reaction (Cp)* → cyclo[CCHCHCHCH]* + H* on Si-terminated PtSi(011) (axes b < a < c) precovered with 15.8 Si per nm², 1.58 nm² surface supercell; RPBE//rev-vdW-DF2 (remark: the surface itself rearranges; the layer rearranges into a higher form than its reference, and a lower one may exist; an adsorbed state may be short-lived; the search may have missed a lower arrangement of the layer); activation barrier from the adsorbed reactant 1.34 eV